formula  symmetry  system  method  calculated smallest valence-to-conduction band gap at the same k-point [eV]
Al₄NP₃  Amm2  -0.75% biaxial strain parallel to (001)  HSE06  0.314